AuSn2Bi (space group R3m, rhombohedral) by MACE-MPA-0 (machine-learned potential) (remark: without LO-TO splitting) → maximum zone-center phonon frequency (no LO-TO splitting) 112 cm^-1
ilmenite-type magnesium metagermanate (space group R-3, rhombohedral) by r2SCAN → m_h* (harmonic average over directions) 1.935 m_0
L12 TiPd3 (space group Pm-3m), Ga substituting for Ti, 1 in 8 by HSE06 (remark: doubtful: it includes the strain energy of another functional's geometry) → substitution energy -0.07 eV
CdHg2Zn3S6 (space group P3m1, trigonal), In-for-Zn substitution (site 1 of 3), 1 in 12 by optB88-vdW (remark: doubtful: it includes the strain energy of another functional's geometry) → substitution energy 0.94 eV
Ag2SnAsSe4 (space group P1, triclinic), neutral Ag monovacancy (site 1 of 2), 32-atom cell, from the pure elements by HSE06 (remark: doubtful: it includes the strain energy of another functional's geometry) → formation energy -0.08 eV
ordered Ga0.125Al0.875Sb (space group P1, triclinic), neutral Al monovacancy (site 2 of 7), 48-atom cell, from the pure elements by AM05 (remark: doubtful: it includes the strain energy of another functional's geometry) → formation energy 2.52 eV
Cu3Nb2O8 (space group P-1), Mo substituting for Nb, 1 in 4 by SOGGA11 (remark: not the ground state; doubtful: it includes the strain energy of another functional's geometry) → substitution energy 1.91 eV
Au8Cu4Bi (space group C2/m, monoclinic), Ni-for-Au substitution (14-fold site), 1 in 16 by HSE06 → substitution energy 0.58 eV
chalcopyrite CuGaS2 (space group I-42d), Cd substituting for Ga, 1 in 8 by r2SCAN → lattice parameter along the a axis 5.324 Å, c 10.67 Å, mean distance between the dopant and its 4 nearest neighbours 2.489 Å, atomic volume change ΔΩ/Ω_0 1.728 %
Ni2CuAgSn2 (space group Amm2, orthorhombic) by PBEsol+DMFT → highest long-lived on-site d-electron moment in the paramagnetic (PM) phase 0.052 μ_B, maximum short-time (τ = 0) d-shell moment 0.946 μ_B, quasiparticle mass enhancement 1.176
NbB3 (space group C2/c) by HSE06 → ΔH_f -0.55 eV per atom
HfZr4C2N3 (space group I4mm, tetragonal), Ti-for-Zr substitution (site 3 of 4), 1 in 20 by r2SCAN → average DOS within approximately ±0.4 eV of the Fermi level 0.258 states/eV per atom
Ba2SrIn2As4 (space group C2/m, monoclinic) by HSE06 → ⟨d_NN⟩ for As 2.657 Å
TlNiGaF6 (space group P312, trigonal), neutral Ni interstitial, 27-atom cell, from the pure elements by PBEsol → formation energy 3.06 eV
Cs2P3 (space group Fmmm, orthorhombic) by PET-OMat-S (machine-learned potential) → ΔH_f -0.50 eV per atom
A15 Nb3Ir, Lu-for-Ir substitution, 25% Lu by HSE06 → average DOS within approximately ±0.4 eV of the Fermi level 0.644 states/eV per atom
iron monoboride (space group Cmcm, orthorhombic), Ni-for-Fe substitution, 1 in 12 by LDA → average DOS within approximately ±0.4 eV of the Fermi level 0.697 states/eV per atom, spin polarization near the Fermi level -46.62 %
Hf3Si2 (space group P4/mbm), Ni substituting for Si, 1 in 12 by r2SCAN → average DOS within approximately ±0.4 eV of the Fermi level 0.672 states/eV per atom
In3GaB4As6Sb2 (space group P1) by r²SCAN+D3(BJ) (remark: doubtful: it includes the strain energy of another functional's geometry) → ΔH_f 0.08 eV per atom
GeSSe (space group Pccm, orthorhombic) by LDA → mean atomic volume 24.7 Å³ per atom
fluorite-type PtSn2 (space group Fm-3m) by HSE06 → average DOS within approximately ±0.4 eV of the Fermi level 0.278 states/eV per atom
BaZn2GaP (space group I4mm), neutral P vacancy, 25-atom cell, from the pure elements by PBEsol → formation energy 2.08 eV
LaYBiTe (space group R3m), Br substituting for Te, 1 in 7 by PET-MAD-S 1.6 (machine-learned potential) → substitution energy 0.60 eV
In10Sn4Bi (space group I4/m) by HSE06 (remark: doubtful) → average DOS within approximately ±0.4 eV of the Fermi level 0.396 states/eV per atom